Simulation summary

With DFT (r2SCAN), we obtain for BiGaO3 (R3c, rhombohedral) (temperature: 300) a lattice thermal conductivity in its best direction at 300 K by the Boltzmann equation in r2SCAN of 4.62 W/(m K), a mean lattice thermal conductivity with one isotope of each element at 300 K by the Boltzmann equation in r2SCAN of 4.23 W/(m K), a share of the heat-carrying phonons' scattering that is by four-phonon collisions at 300 K by the Boltzmann equation in r2SCAN of 12.1 %, a free path beyond which half of the heat is carried at 300 K by the Boltzmann equation in r2SCAN of 48.3 nm, a lattice thermal conductivity along a at 300 K by the Boltzmann equation in r2SCAN of 4.03 W/(m K) and a lattice thermal conductivity along b at 300 K by the Boltzmann equation in r2SCAN of 4.03 W/(m K).